First-principles data

DFT-PBEsol gives a neutral V vacancy (site 1 of 5) in V11Ir (C2/m) (24-atom cell, V-rich) (remark: doubtful: it relaxed to a cell whose proportions differ from the given one's by over 8%) an E_f of 2.8 eV.
DFT (LDA) gives the point defect V_{Se}⁰ (site 6 of 7) in GeGa₄Se₇ (Pc) (48-atom supercell, referenced to the pure elements) (remark: doubtful: it includes the strain energy of another functional's geometry) an E_f of 2.0 eV.
DFT-HSE06 predicts that the point defect Oᵢ⁰ in Al₇CuPt₄ (R3m) (48-atom supercell, referenced to the pure elements) (remark: doubtful: it includes the strain energy of another functional's geometry) has an E_f of -1.4 eV.
PET-OMat-S (machine-learned potential) predicts that the point defect As_{In}⁰ (site 2 of 2) in ordered In₀.₅Al₀.₅P₀.₂₅As₀.₇₅ (P3m1) (32-atom supercell, referenced to the pure elements) has an E_f of 1.3 eV.
DFT-HSE06 gives the point defect Sn_{Ge}⁰ (site 5 of 5) in SnGe₁₁ (C222) (Sn-rich limit, 24-atom supercell) (remark: doubtful: it includes the strain energy of another functional's geometry) an E_f of 0.3 eV.
r2SCAN+rVV10 predicts that the point defect W_{Mo}⁰ in Mo₂TiWTe₈ (P-6m2) (48-atom supercell, referenced to the pure elements) has an E_f of 0.7 eV.
DFT-PBEsol predicts that the point defect Pd_{Mg}⁰ in Pd₂HfMg (P6₃/mmc) (32-atom supercell, referenced to the pure elements) has an E_f of 0.1 eV.
DFT-HSE06 predicts that a neutral Ag vacancy in NiAgCu6 (Pm) (32-atom cell, from the pure elements) (remark: doubtful: it includes the strain energy of another functional's geometry) has an E_f of 0.3 eV.
DFT (LDA) predicts that a neutral S vacancy (site 1 of 3) in a sheet of Nb2RhS6 (45-atom cell, from the pure elements) (remark: doubtful: it includes the strain energy of another functional's geometry) has an E_f of 2.3 eV.
DFT-HSE06 gives the point defect Zn_{Bi}⁰ (site 1 of 2) in Bi₅ZnSr₈ (I-4) (28-atom supercell, referenced to the pure elements) (remark: doubtful: it includes the strain energy of another functional's geometry) an E_f of 2.9 eV.
rVV10 predicts that the point defect Oᵢ⁰ in AlGa₂Te₃ (C2/m) (36-atom supercell, referenced to the pure elements) has an E_f of -3.4 eV.
MACE-MPA-0 (machine-learned potential) predicts that a neutral Rh vacancy in Rh2Cu (P-3m1) (27-atom cell, Rh-rich) has an E_f of 1.5 eV.
DFT-HSE06 gives the point defect V_{O}⁰ in Sc₂SrO₄ (Fd-3m) (56-atom supercell, referenced to the pure elements) (remark: doubtful: it includes the strain energy of another functional's geometry) an E_f of 6.4 eV.
DFT-HSE06 gives the point defect P_{As}⁰ in Y₄AsP₂ (P2₁/m) (28-atom supercell, referenced to the pure elements) (remark: doubtful: it includes the strain energy of another functional's geometry) an E_f of 0.1 eV.
DFT-HSE06 predicts that the point defect Hf_{Zn}⁰ (site 1 of 3) in Zn₅Pd₆Hf (Cmmm) (36-atom supercell, referenced to the pure elements) (remark: doubtful: it includes the strain energy of another functional's geometry) has an E_f of 0.6 eV.
PET-OMAD-S (machine-learned potential) gives the point defect V_{Ta}⁰ in TaYGe (I4/mmm) (30-atom supercell, referenced to the pure elements) an E_f of 2.2 eV.
r2SCAN+rVV10 gives the point defect Gaᵢ⁰ in ordered In₀.₈₇₅Ga₀.₁₂₅Se (P3m1) (48-atom supercell, referenced to the pure elements) (remark: doubtful: it includes the strain energy of another functional's geometry) an E_f of 1.6 eV.
DFT-PBEsol predicts that a neutral Ti vacancy in TiMnFe2Ir2Al2 (P-4m2) (32-atom cell, from the pure elements) (remark: doubtful) has an E_f of 4.0 eV.
PET-MAD-S 1.6 (machine-learned potential) predicts that the point defect V_{Al}⁰ in AlBaGe (P-6m2) (24-atom supercell, referenced to the pure elements) has an E_f of 0.9 eV.
DFT-PBEsol gives the point defect V_{Si}⁰ (site 2 of 3) in Pd₃IrSc₂Si₄ (P-4m2) (40-atom supercell, referenced to the pure elements) an E_f of 1.4 eV.
DFT-PBEsol gives a neutral Bi interstitial in Ca2BiSbO6 (R3) (40-atom cell, from the pure elements) an E_f of 4.4 eV.
DFT-PBEsol predicts that the point defect Heᵢ⁰ in AlAuMoTi (Pmmm) (32-atom supercell, referenced to the pure elements) has an E_f of 4.1 eV.
DFT-r2SCAN gives the point defect V_{C}⁰ (next to 1 Mo, 2 W and 3 Zr) in ordered ZrW₀.₅Mo₀.₅C₂ (P2/m) (32-atom supercell, referenced to the pure elements) an E_f of 0.3 eV.
r2SCAN+SOC predicts that the point defect V_{Hf}⁰ (site 3 of 3) in Hf₅ScN₅ (P-1) (33-atom supercell, referenced to the pure elements) (remark: doubtful: it includes the strain energy of another functional's geometry) has an E_f of 3.0 eV.